{"formula": "tetragonal Co2MnTi", "sg": "P4/mmm", "xc": "PBEsol", "density of states within about 0.2 eV of the Fermi level [states/eV per atom]": 0.532, "mean Fermi velocity [10⁵ m/s]": 2.901, "spin polarisation near the Fermi level [%]": 0.17, "largest spin moment on one atom [μB]": 3.020, "magnetocrystalline anisotropy (positive for an easy axis) [meV/atom]": 0.004, "magnetocrystalline anisotropy per volume (positive for an easy axis) [MJ/m³]": 0.052}
{"formula": "CaNiSn", "sg": "P4/nmm", "case": "+2% uniaxial strain along [001]", "xc": "r2SCAN", "density of states within about 0.2 eV of the Fermi level [states/eV per atom]": 0.705, "energy relative to the unstrained cell [meV/atom]": 1.923, "uniaxial stress, positive in tension [GPa]": 1.456}
{"formula": "1T-hafnium(IV) telluride", "sg": "P-3m1", "xc": "LDA", "density of states within about 0.2 eV of the Fermi level [states/eV per atom]": 0.315, "mean Fermi velocity [10⁵ m/s]": 5.610}
{"formula": "rhombohedral titanium (Ti)", "sg": "R-3m", "xc": "vdW-DF-C09", "density of states within about 0.2 eV of the Fermi level [states/eV per atom]": 1.251, "mean Fermi velocity [10⁵ m/s]": 2.702}
{"formula": "monoclinic Cu5AgNi2", "sg": "C2/m", "xc": "HSE06", "density of states within about 0.2 eV of the Fermi level [states/eV per atom]": 0.239, "spin polarisation near the Fermi level [%]": -14.72, "largest spin moment on one atom [μB]": 0.871}
{"formula": "Ta2Mn3Ge", "sg": "R-3m", "case": "spins parallel", "xc": "PBEsol+SOC", "density of states within about 0.2 eV of the Fermi level [states/eV per atom]": 0.933, "largest spin moment on one atom [μB]": 1.093, "largest orbital moment on one atom, in size [μB]": 0.003}
{"formula": "trigonal PtCo2", "sg": "P-3m1", "case": "+2% biaxial strain parallel to (0001)", "xc": "WC", "density of states within about 0.2 eV of the Fermi level [states/eV per atom]": 0.912, "mean Fermi velocity [10⁵ m/s]": 3.796, "spin polarisation near the Fermi level [%]": -60.07, "largest spin moment on one atom [μB]": 1.816, "orbital moment of the most magnetic element [μB]": 0.107, "energy relative to the unstrained cell [meV/atom]": 14.84}
{"formula": "Ti3Fe4In", "sg": "P4/mmm", "xc": "PBEsol", "density of states within about 0.2 eV of the Fermi level [states/eV per atom]": 0.676}
{"formula": "tetragonal yttrium platinum borocarbide (YPt2B2C)", "sg": "I4/mmm", "case": "under uniaxial strain of -2% in the [001] direction", "xc": "rev-vdW-DF2", "density of states within about 0.2 eV of the Fermi level [states/eV per atom]": 0.354}
{"formula": "tetragonal Al4Pt2CoTa", "sg": "P4/mmm", "case": "using the TaCoNi2Al4 cell parameters", "xc": "LDA", "density of states within about 0.2 eV of the Fermi level [states/eV per atom]": 0.488, "largest spin moment on one atom [μB]": 0.000}
{"formula": "tetragonal AlIr4Ti5", "sg": "P4/mmm", "xc": "LDA", "density of states within about 0.2 eV of the Fermi level [states/eV per atom]": 1.081, "elastic constant C11 [GPa]": 148.9, "elastic constant C12 [GPa]": 312.0, "elastic constant C13 [GPa]": 178.8, "elastic constant C33 [GPa]": 302.7, "elastic constant C44 [GPa]": 82.77}
{"formula": "TiTa2S2Se4", "sg": "P3m1", "xc": "optB88-vdW", "density of states within about 0.2 eV of the Fermi level [states/eV per atom]": 0.750}
{"formula": "tetragonal Mn2NpSi2", "sg": "I4/mmm", "xc": "LDA", "density of states within about 0.2 eV of the Fermi level [states/eV per atom]": 2.077, "spin polarisation near the Fermi level [%]": 64.22, "largest spin moment on one atom [μB]": 3.211}
{"formula": "orthorhombic Al5Cr2V2", "sg": "Immm", "case": "-1% biaxial strain parallel to (001)", "xc": "rVV10", "density of states within about 0.2 eV of the Fermi level [states/eV per atom]": 0.811, "spin polarisation near the Fermi level [%]": 4.11, "largest spin moment on one atom [μB]": 1.036, "energy relative to the unstrained cell [meV/atom]": 2.428, "mean in-plane stress, positive in tension [GPa]": -2.840}
{"formula": "rhombohedral ZrScP2", "sg": "R-3m", "case": "[0001] axis strained by +2.4%, remaining dimensions unchanged", "xc": "r2SCAN", "density of states within about 0.2 eV of the Fermi level [states/eV per atom]": 0.384, "mean Fermi velocity [10⁵ m/s]": 6.274, "energy relative to the unstrained cell [meV/atom]": 6.236, "uniaxial stress, positive in tension [GPa]": 4.543}
{"formula": "trigonal Al3Ni2Ru", "sg": "P-3m1", "case": "+1.5% biaxial strain in (11-20), no Poisson relaxation", "xc": "LDA", "density of states within about 0.2 eV of the Fermi level [states/eV per atom]": 0.521}